missing oxygen atom near the interface of o-Hf₀.₅Zr₀.₅O₂(100) on a-SiO₂, located 0.7 Å inside the orthorhombic Hf₀.₅Zr₀.₅O₂ layer from interface 1 by r2SCAN meta-GGA (remark: one site in one model; the defect moves or rebonds away from this site; the same calculation in HSE06 missed its lab check) => transition level above valence band of orthorhombic Hf0.5Zr0.5O2 (+2/0) 4.12 eV